Simulation summary

CsCl-type LuPd in Pm-3m was studied in GGA-PBEsol, where its lattice parameter a equals 3.394 Å. In experiments on it, a = 3.415 Å (CsCl type).